DFT results

[r2SCAN] Ge₆Mn₆Zr [P6/mmm]: volume-specific absorption cross-section σ_abs/V of a small sphere in H₂O (400–700 nm) = 12 μm²/μm³, volume-specific absorption cross-section σ_abs/V of a small sphere in H₂O (700–1350 nm) = 3.6 μm²/μm³
[r2SCAN] AgGa₄ [Imma]: volume-specific absorption cross-section σ_abs/V of a small sphere in H₂O (400–700 nm) = 5.4 μm²/μm³, volume-specific absorption cross-section σ_abs/V of a small sphere in H₂O (700–1350 nm) = 1.3 μm²/μm³
[r2SCAN] Mg₁₂Sr [I4/mmm]: volume-specific absorption cross-section σ_abs/V of a small sphere in H₂O (400–700 nm) = 8.3 μm²/μm³, volume-specific absorption cross-section σ_abs/V of a small sphere in H₂O (700–1350 nm) = 2.1 μm²/μm³
[r2SCAN] NbPdRu [C2/m]: volume-specific absorption cross-section σ_abs/V of a small sphere in H₂O (400–700 nm) = 8.0 μm²/μm³, volume-specific absorption cross-section σ_abs/V of a small sphere in H₂O (700–1350 nm) = 3.3 μm²/μm³
[r2SCAN] Ir₂MgPtY₃Zn₂ [Amm2]: volume-specific absorption cross-section σ_abs/V of a small sphere in H₂O (400–700 nm) = 16 μm²/μm³, volume-specific absorption cross-section σ_abs/V of a small sphere in H₂O (700–1350 nm) = 4.3 μm²/μm³
[r2SCAN] GeRu₂Sn [P4/mmm]: volume-specific absorption cross-section σ_abs/V of a small sphere in H₂O (400–700 nm) = 14 μm²/μm³, volume-specific absorption cross-section σ_abs/V of a small sphere in H₂O (700–1350 nm) = 7.0 μm²/μm³
[r2SCAN] ScHf2P2 [P4/mbm]: volume-specific absorption cross-section σ_abs/V of a small sphere in H₂O (400–700 nm) = 14 μm²/μm³, volume-specific absorption cross-section σ_abs/V of a small sphere in H₂O (700–1350 nm) = 4.8 μm²/μm³
[r2SCAN] AgAuZn₄ [F4̄3m]: volume-specific absorption cross-section σ_abs/V of a small sphere in H₂O (400–700 nm) = 8.7 μm²/μm³, volume-specific absorption cross-section σ_abs/V of a small sphere in H₂O (700–1350 nm) = 3.8 μm²/μm³